DFT results

[r2SCAN+U] MnNb2O6 (P42/mnm): formation energy per atom = -2.8 eV/atom
[r2SCAN+U+rVV10] NaMnPO4·3H2O (P3, trigonal): formation energy per atom = -1.7 eV/atom
[PBE] Al2La3Pt7 (R-3m, rhombohedral): formation energy per atom = -1.1 eV/atom
[r2SCAN+U] BiFeKLaO6 (P2_1, monoclinic): formation energy per atom = -2.1 eV/atom
[r2SCAN+rVV10] BClN2Sr2 (R-3m, rhombohedral): formation energy per atom = -1.8 eV/atom
[r2SCAN] GaHfNi (P-62m, hexagonal): formation energy per atom = -0.7 eV/atom
[r2SCAN+U] F11Fe2Rb7 (C2/m, monoclinic): formation energy per atom = -2.8 eV/atom
[PBE] InPt2Tm2 (P4/mbm, tetragonal): formation energy per atom = -1.1 eV/atom